Crystal & Symmetry & System & Theory & Remark & Result \\
\hline
Hf2 Se4 Te2 Ti1 & Cm, no. 8 & - & DFT (LDA) & - & DOS near E$_F$ (about ±0.2 eV) 0.266 states/eV per atom \\
Br1 I2 K3 & Imm2, no. 44 & - & PET-OMat-S (machine-learned potential) & - & heat of formation -1.60 eV per atom \\
Gd2S3-type yttrium sesquioxide & - & ε = -3% along [010], all other strain components zero & DFT-r2SCAN & - & elastic strain energy 14.11 meV per atom; uniaxial tensile stress (negative in compression) -11.66 GPa \\
As1 Te1 & Fm$\bar{3}$m, no. 225 & +0.5% axial strain in the [001] direction & DFT-HSE06 & - & calculated band gap 0.00 eV \\
Cr1 Fe1 O6 Sr4 & C2/m, no. 12 & +0.8% axial strain in the [001] direction & DFT-PBEsol & doubtful & atomic volume 14.2 Å3/atom \\
Al2 O9 Ti1 Y3 & P$\bar{3}$m1, no. 164 & - & DFT-PBEsol & - & atomic volume 10.4 Å3/atom \\
MgAu2Ga & Fm-3m & +0.8% biaxial strain in the (001) plane & PET-MAD-S 1.6 (machine-learned potential) & - & elastic strain energy -0.108 meV per atom; mean in-plane normal stress in the tension-positive convention -0.103 GPa \\
Co2 Li1 Si1 & Fm$\bar{3}$m, no. 225 & - & HSEsol & - & elastic tensor component C$_{44}$ 162.4 GPa; Poisson's ratio (Hill) 0.205; polycrystalline longitudinal sound velocity 7.916 km/s; polycrystalline transverse sound velocity 4.821 km/s; θ$_D$ from the mean sound velocity 748.5 K \\
As4 B3 Ga3 Sb2 & P3m1, no. 156 & - & DFT-PBEsol & - & heat of formation 0.16 eV per atom \\
Pt2 Si1 Zn1 & P2$_1$/m, no. 11 & - & r²SCAN-L & doubtful: it includes the strain energy of another functional's geometry & heat of formation -0.54 eV per atom \\
N4 Zr5 & R$\bar{3}$m, no. 166 & - & PET-MAD-S 1.6 (machine-learned potential) & - & elastic tensor component C$_{44}$ 78.15 GPa; Poisson's ratio (Hill) 0.261; polycrystalline longitudinal sound velocity 6.445 km/s; polycrystalline transverse sound velocity 3.663 km/s; θ$_D$ from the mean sound velocity 506.7 K \\
F6 Sn1 Tl2 & Fm$\bar{3}$m, no. 225 & - & SevenNet-l3i5 (machine-learned potential) & - & incompressibility 14 GPa \\
Cd3 S3 Se4 Sn4 & R3m, no. 160 & - & DFT-r2SCAN & - & ρ 5.984 g cm⁻³; average nearest-neighbor distance 2.859 Å; a-axis length 4.098 Å; lattice parameter c 70.06 Å; mean distance d$_{avg}$ of the 6 nearest atoms from the Sn site 2.960 Å \\
In3 La1 Mg1 Pt1 & Pmma, no. 51 & -3% (001) biaxial strain & DFT-PBEsol & - & DOS near E$_F$ (about ±0.4 eV) 0.360 states/eV per atom; elastic strain energy 22.03 meV per atom; mean in-plane normal stress in the tension-positive convention -5.349 GPa \\
Ge1 Mo1 Si1 & P3$_2$12, no. 153 & +1.5% (11$\bar{2}$0) biaxial strain, out-of-plane dimension fixed & DFT-PBEsol & doubtful: the gap is so narrow that the bands may be crossed or inverted & calculated band gap 0.02 eV \\
Al1 Co1 Cu1 Ru1 & P4mm, no. 99 & - & LDA (VWN) & - & DOS near E$_F$ (about ±0.2 eV) 1.304 states/eV per atom; ⟨v$_F$⟩ 2.426 10⁵ m/s; spin polarization near the Fermi level -30.49 %; maximum local spin moment 0.876 μ_B \\
BeZn3Se4 & P-43m & -3% uniaxial strain along [001] & DFT-PBEsol & - & atomic volume 20.8 Å3/atom \\
Ba2SbSiAs & P21/m & - & r²SCAN+rVV10 & doubtful & DOS near E$_F$ (about ±0.2 eV) 0.162 states/eV per atom \\
spinel CdAl2O4 & Fd-3m & at 4 GPa & optB88-vdW & doubtful & directionally averaged hole effective mass (harmonic mean) 0.752 m_0 \\
In3Ag2Co2Sb3 & P3m1 & on the lattice of In3Cu2Co2Sb3 & HSEsol & - & calculated band gap 0.00 eV \\
Al2 Au2 Sr1 & P4/nmm, no. 129 & - & HSE12s & - & atomic volume 21.4 Å3/atom \\
Cd1 Hf1 O6 Sc2 & P$\bar{6}$m2, no. 187 & - & mBEEF & - & heat of formation -2.99 eV per atom \\
InGa5B2As8 & R3m & - & PET-OMat-S (machine-learned potential) & - & G$_{VRH}$ 38.19 GPa; Young's modulus (Voigt–Reuss–Hill average) 95.97 GPa; elastic tensor component C$_{11}$ 112.8 GPa; elastic tensor component C$_{12}$ 39.95 GPa; elastic tensor component C$_{13}$ 34.71 GPa; elastic tensor component C$_{33}$ 150.2 GPa \\
Mg2 Mo1 N3 & C2/c, no. 15 & - & PET-OMat-S (machine-learned potential) & - & atomic volume 12.0 Å3/atom \\
C$_{10}$H$_8$Cl$_2$AuI$_2$N$_2$ & P$\bar{1}$, no. 2 & - & r²SCAN+D3(BJ)-ATM & - & atomic volume 13.9 Å3/atom \\
zincblende Si$_{0.5}$Ge$_{0.5}$ & F$\bar{4}$3m, no. 216 & - & PBEsol0 & - & calculated E$_g$ (direct) 3.334 eV \\
La4 O1 Pb2 & I4/mmm, no. 139 & - & DFT-PBEsol & - & atomic volume 29.1 Å3/atom \\
Al5 Ir1 Ni3 Pt1 & P4mm, no. 99 & - & DFT-r2SCAN & - & a-axis length 2.912 Å; lattice parameter c 14.89 Å; ρ 9.185 g cm⁻³; average nearest-neighbor distance 2.524 Å; minimum distance from Al to its nearest neighbors 2.486 Å; d$_{max}$ from Al to its first coordination shell 3.354 Å \\
S1 Se1 Ti1 & - & two-dimensional structure, in-plane uniaxial ε = +4%, ⊥ shortest lattice translation, other dimensions kept constant & DFT-PBEsol & - & work function 5.45 eV \\
Cu2 In1 Sc2 & P4/mbm, no. 127 & - & DFT-r2SCAN & - & calculated band gap 0.00 eV \\
Al5 As1 In1 Sb5 & P3m1, no. 156 & - & MACE-MPA-0 (machine-learned potential) & - & G$_{VRH}$ 23.29 GPa; Young's modulus (Voigt–Reuss–Hill average) 60.56 GPa; elastic tensor component C$_{11}$ 85.39 GPa; elastic tensor component C$_{12}$ 33.68 GPa; elastic tensor component C$_{13}$ 30.48 GPa; elastic tensor component C$_{33}$ 95.22 GPa \\
Co2 Hf2 Pt1 & P4/mbm, no. 127 & - & DFT-PBEsol & - & atomic volume 15.0 Å3/atom \\